Q: What does rev-vdW-DF2 give for TeAsI [P2_1/m] (biaxially strained by +1.2% in the (100) plane)?
A: The calculated min. direct gap is 0.867 eV.

Q: What does GW (G0W0@PBEsol) give for SbGa3Se4Te2 [Cm] (uniaxially strained by -0.8% along [100])?
A: The calculated energy gap is 1.35 eV.

Q: What does PET-OMAD-S (machine-learned potential) give for Ga5In2P7 [R3m] (uniaxially strained by +3% along [0001])?
A: The strain energy Es is 7.675 meV/atom and the uniaxial tensile stress (negative in compression) is 3.833 GPa.

Task: estimate the PBEsol+D3(BJ) result for Cd3ZnSTe3 [P3m1] (remark: doubtful: it includes the strain energy of another functional's geometry).
Answer: formation energy -0.28 eV atom⁻¹

Q: What does PBEsol give for HgPb6STe6 [R3m]?
A: The formation energy is -0.33 eV atom⁻¹.

Q: What does LAK give for Co2NiGe2 [P4/mbm] (pressurized to 20 GPa)?
A: The N(E) within ~0.2 eV of EF is 0.607 states/eV per atom.

Q: What does LAK give for ZrU2 [P6/mmm]?
A: The N(E) within ~0.2 eV of EF is 1.848 states/eV per atom and the average Fermi velocity is 1.975 10⁵ m/s.

Task: estimate the PBEsol result for Hf3As4 [C2/m].
Answer: N(E) within ~0.2 eV of EF 0.234 states/eV per atom